First-principles data

With r2SCAN with spin–orbit coupling, we obtain for holes in CaAgVO4 (space group Pnma) a highest power factor over relaxation time (300 K) of 22 ×10¹⁰ W/(m K² s), a highest power factor over relaxation time (600 K) of 39 ×10¹⁰ W/(m K² s) and a highest power factor over relaxation time (900 K) of 45 ×10¹⁰ W/(m K² s).

Calculations on holes in MgCdS2 (space group P-4m2) with HSE06 with spin–orbit coupling yield a highest power factor over relaxation time (with a coefficient of at least 100 microvolt per K, 300 K) of 17 ×10¹⁰ W/(m K² s).